First-principles data

- YInGa2O6 [R3]: DFT (PBEsol) εs 16.2
- ordered MgSn₀.₅Si₀.₅N₂ [I4̄, tetragonal], uniaxial strain ε = +0.8% along [001]: DFT (PBE) εs 9.7
- Mg₂ZnO₃ (magnesium zinc oxide) [P3̄m1, trigonal], +1.5% biaxial strain parallel to (0001): DFT (PBEsol) εs 15.3
- alpha-gallium(III) nitride, (0001)-plane biaxial strain: +3%, cell clamped out of plane: DFT (PBEsol) εs 11.6; vs experiment: unstrained GaN (wurtzite, P63mc): static permittivity = 10
- LiInS₂ (lithium indium sulfide) [P3m1, trigonal]: DFT (PBEsol) (remark: doubtful) εs 10.4
- ordered Hf₀.₅Zr₀.₅O₂ [Cmmm, orthorhombic], uniaxial strain ε = +2% along [100]: DFT (PBEsol) εs 32.7; vs experiment: Hf0.5Zr0.5O2 (alloy, Pca21): static permittivity = 36 (10 nm film, 1 kHz, zero bias, oxygen-rich (10 s ozone dose), ferroelectric, small-signal capacitance)
- ordered ZnS₀.₅Se₀.₅ [P3m1, trigonal]: DFT (PBEsol) εs 9.5
- ordered MgGe₀.₅Si₀.₅N₂ [Pc, monoclinic], P = 2.5 GPa: DFT (r2SCAN) εs 8.3
- ordered Sn₀.₅Ge₀.₅N [R3m, rhombohedral]: DFT (PBE) εs 11.2
- Sr₂HfSnO₆ (strontium hafnium tin oxide) [Fm3̄m, cubic]: DFT (r2SCAN) εs 59.8
- ordered Hf₀.₇₅Zr₀.₂₅O₂ [Amm2, orthorhombic]: DFT (PBEsol) εs 58.0
- Y₂HfTiO₇ (yttrium hafnium titanium oxide) [Cm, monoclinic]: DFT (PBE) εs 11.9
- macedonite (PTO): DFT (PBEsol) (remark: doubtful) εs 77.8; vs experiment: static permittivity = 200 (ceramic, approximate)
- CsNaClI [R3m]: DFT (PBE) εs 8.4
- w-BN [P63mc], +3% uniaxial strain along [0001]: DFT (r2SCAN) εs 7.1; vs experiment: unstrained BN (cubic): static permittivity = 7.1 (polycrystal, 298 K, hot-pressed compact of crystallites, infrared reflectivity oscillator analysis)
- Al3BAs4 [P-43m]: DFT (LDA) (remark: doubtful) εs 12.5